Calculated properties

According to r2SCAN, the 119Sn nuclear gamma resonance (NGR) spectrum of rhombohedral SnZnAsP (R3m, no. 160) has a Sn IS vs. CaSnO$_{3}$ or SnO$_{2}$ of 1.79 mm/s, a ΔE$_{Q}$(Sn) of 0.89 mm/s, a main component V$_{zz}$ of the EFG tensor at Sn of -10.7 ×10²¹ V/m² and an electric field gradient asymmetry η at the tin nucleus of 0.00.

According to r²SCAN+rVV10 shifted to the HSE06 gap, K2NdHoTe4 (P2/m) has a n(0) of 2.51, an electronic dielectric constant of 6.31, a refractive index n (λ = 589 nm) of 2.85, a Δn (long-wavelength limit) of 0.186, a Δn at 589 nm of 0.349 and a direct optical absorption onset E$_{onset}$ at 1 μm⁻¹ of 2.66 eV.

At the r²SCAN+U level, trigonal CrNa$_{3}$Cl$_{6}$ (P$\bar{3}$1c, no. 163) shows a K$_{0}$ of 22 GPa.

According to r2SCAN, CoRhAl2 (Fm-3m) has an average volume per atom of 12.5 Å3/atom.

At the r2SCAN level, CoAg3Zn4 (P4/mmm) shows a mean Bader charge on cobalt atoms of -0.11 e, a mean Bader charge on silver atoms of -0.27 e and a mean Bader charge on zinc atoms of 0.23 e.

At the r²SCAN+U level, monoclinic BaNpP$_{2}$O$_{8}$ (C2/c, no. 15) shows a magnetization M of 0.00 μB per atom.

At the HSE06 level, monoclinic MnMgY$_{2}$O$_{6}$ (P2$_{1}$/c, no. 14) shows a maximum magnitude of the atomic-sphere moment μ(Mn) of 2.62 Bohr magnetons.

According to r2SCAN, tetragonal InZr$_{2}$ScB (P4/mmm, no. 123) has a main component V$_{zz}$ of the EFG tensor at Sc of -10.0 ×10²¹ V/m², an electric field gradient asymmetry η at the scandium nucleus of 0.00, an unsigned quadrupole coupling constant (QCC) of Sc of 53.2 MHz, a highest pure quadrupole resonance frequency of scandium of 11.4 MHz, a main component V$_{zz}$ of the EFG tensor at Zr of -25.8 ×10²¹ V/m² and an electric field gradient asymmetry η at the zirconium nucleus of 0.13.

According to r2SCAN, tetragonal Zn$_{5}$Y$_{4}$Sr (P4/mmm, no. 123) has a calculated electronic band gap of 0.00 eV.

At the r2SCAN level, Hf3Nb3Sn2 (R32) shows a 400–700 nm absorption cross section per volume of a sphere in water in the small-particle limit of 15 μm²/μm³ and a 700–1350 nm absorption cross section per volume of a sphere in water in the small-particle limit of 5.6 μm²/μm³.

According to r2SCAN, Y4Ru2Pt (R-3m) (remark: metallic, and in good metals electrons carry most of the heat) has a Pugh ratio (K/G) of 2.85, a longitudinal elastic wave velocity (v$_{l}$) of 4.18 km/s, a v$_{t}$ of 2.05 km/s, an average sound velocity of 2.30 km/s, a characteristic Debye temperature Θ of 242 K and a minimal lattice thermal conductivity (k$_{min}$) of 0.58 W/mK.

According to r2SCAN, orthorhombic SiO$_{2}$ (Ima2, no. 46) has a band gap E$_{g}$ neglecting spin-orbit coupling (r2SCAN) of 6.45 eV. As measured, SiO2 (quartz, P3121) has a band gap of 9.0 eV (approximate).

At the r2SCAN level, tetragonal Cu$_{4}$Mg$_{8}$Y (I4/mmm, no. 139) shows a mean Bader atomic volume of yttrium of 19.9 Å^3, a mean Bader atomic volume of magnesium of 9.0 Å^3 and a mean Bader atomic volume of copper of 36.2 Å^3.

At the r2SCAN level, SrMgIn (Pnma) shows a K$_{0}$ of 34 GPa.

At the r2SCAN level, tetragonal Zn$_{4}$Cu$_{4}$Ni (I4/mmm, no. 139) shows a real part of the dielectric function at 633 nm of -14 and an imaginary part of the dielectric constant at a wavelength of 633 nm of 13.

According to r2SCAN, ScNb4C4 (I4/m) has a mean interband ε″ (800–2500 nm) of 37.